Computed values

| Compound | Space group | Case | Method | Remark | Result |
|---|---|---|---|---|---|
| NbTi3O8 | Pmm2 | +1.2% biaxial strain in the (010) plane | r²SCAN | - | strain energy per atom 2.689 meV/atom; avg. in-plane stress (+ = tension) 2.298 GPa |
| RhPt2Pd2Au3 | P2/m | -3% (001) biaxial strain, out-of-plane dimension fixed | GGA-PBE | - | strain energy per atom 41.65 meV/atom; avg. in-plane stress (+ = tension) -15.10 GPa |
| rocksalt caesium fluoride | - | +3% (001) biaxial strain, out-of-plane dimension fixed | MACE-MPA-0 (machine-learned potential) | - | strain energy per atom 7.435 meV/atom; avg. in-plane stress (+ = tension) 1.279 GPa |
| ordered W0.5Mo0.5S2 | - | free-standing 2D crystal, εxx = +1.5%, other strain components zero, x ∥ shortest lattice vector | MACE-MPA-0 (machine-learned potential) | - | strain energy per atom 3.089 meV/atom; uniaxial stress (tension positive) 2.185 N/m |
| nickel disilicide (NiSi2) | Fm-3m | uniaxially strained by -4.5% along [001] | PET-OMAD-S (machine-learned potential) | - | strain energy per atom 10.81 meV/atom; uniaxial stress σ (positive in tension) -5.871 GPa |
| NaBaIn2GaP4 | P-42m | -4.5% uniaxial strain along [001], other dimensions held | PET-MAD-S 1.6 (machine-learned potential) | - | strain energy per atom 10.25 meV/atom; uniaxial stress σ (positive in tension) -2.676 GPa |
| ordered Cd0.5Zn0.5S0.75Se0.25 | P3m1 | -1.5% biaxial strain parallel to (0001) | GGA-PBEsol | - | strain energy per atom 3.991 meV/atom; avg. in-plane stress (+ = tension) -1.734 GPa |
| ordered Mg0.5Hg0.5S | R3m | -1.5% biaxial strain parallel to (0001) | LDA | - | strain energy per atom 3.589 meV/atom; avg. in-plane stress (+ = tension) -1.547 GPa |
| ordered MgSe0.25Te0.75 | P3m1 | -0.75% biaxial strain parallel to (0001) | vdW-DF-cx | - | strain energy per atom 0.694 meV/atom; avg. in-plane stress (+ = tension) -0.460 GPa |
| ordered Cd0.5Zn0.5S | P3m1 | +3% biaxial strain parallel to (10-10) | Stillinger-Weber (force field) | - | strain energy per atom 16.39 meV/atom; avg. in-plane stress (+ = tension) 3.717 GPa |
| ordered Ga0.5Al0.25In0.25As0.75Sb0.25 | Pmm2 | -4.5% biaxial strain parallel to (010) | MACE-MPA-0 (machine-learned potential) | - | strain energy per atom 34.08 meV/atom; avg. in-plane stress (+ = tension) -4.541 GPa |
| gallium monoarsenide (GaAs) | - | +1% biaxial strain parallel to (110) | GFN1-xTB (tight binding) | - | strain energy per atom 1.618 meV/atom; avg. in-plane stress (+ = tension) 1.079 GPa |
| gray antimony (Sb) | - | +1% biaxial strain parallel to (0001) | CHGNet 0.3.0 (machine-learned potential) | - | strain energy per atom -0.380 meV/atom; avg. in-plane stress (+ = tension) 0.285 GPa |
| ordered Ge0.125Si0.875 | Amm2 | -0.5% biaxial strain parallel to (100) | PET-MAD-S 1.6 (machine-learned potential) | - | strain energy per atom 0.569 meV/atom; avg. in-plane stress (+ = tension) -0.912 GPa |
| Ga2PAs | Cmm2 | -3% uniaxial strain along [100] | GFN1-xTB (tight binding) | - | strain energy per atom 6.420 meV/atom; uniaxial stress σ (positive in tension) -3.024 GPa |
| RbGa3 | I-4m2 | -2.4% biaxial strain in the (100) plane | GGA-PBE | - | strain energy per atom 5.784 meV/atom; avg. in-plane stress (+ = tension) -1.486 GPa |
| SnCSi2O8 | C2 | -1.5% biaxial strain parallel to (001) | GGA-PBEsol | doubtful: it includes the strain energy of another functional's geometry | strain energy per atom -6.091 meV/atom |
| GeSi5 | P3m1 | +2.25% biaxial strain parallel to (0001) | MS2 | - | strain energy per atom 14.43 meV/atom; avg. in-plane stress (+ = tension) 4.840 GPa |
| InSbTe3 | - | sheet, +2% biaxial strain in its plane | GGA-PBEsol | - | strain energy per atom 5.559 meV/atom; average in-plane stress (tensile positive) 1.387 N/m |
| PbSnAs2 | R3m | +0.8% biaxial strain parallel to (0001) | SevenNet-l3i5+D3(BJ) (machine-learned potential) | - | strain energy per atom 0.897 meV/atom; avg. in-plane stress (+ = tension) 0.529 GPa |
| delta′-dititanium nitride | - | -1.6% biaxial strain parallel to (001) | PET-MAD-S 1.6 (machine-learned potential) | - | strain energy per atom 8.452 meV/atom; avg. in-plane stress (+ = tension) -6.970 GPa |
| wurtzite cadmium monosulfide | P63mc | +2.4% (11-20) biaxial strain, out-of-plane dimension fixed | Stillinger-Weber (force field) | - | strain energy per atom 13.00 meV/atom; avg. in-plane stress (+ = tension) 3.354 GPa |
| Al2SeS | P-6m2 | -1.2% biaxial strain in the (0001) plane | PBE+D3(BJ) | - | strain energy per atom 2.676 meV/atom; avg. in-plane stress (+ = tension) -1.556 GPa |
| aluminium nitride (AlN) | - | +0.75% biaxial strain parallel to (0001) | GGA-PBEsol | - | strain energy per atom 1.595 meV/atom; avg. in-plane stress (+ = tension) 3.290 GPa |